Simulation summary

Q: What does r²SCAN+rVV10 give for Imma Zn2SnO4(010) [spinel (110)] on Pm-3m SrZrO3(110)?
A: The work of separation (WoS) is 2.10 J/m^2, the smallest cross-interface atomic separation is 1.98 angstrom and the interface dipole Δ is -0.199 eV.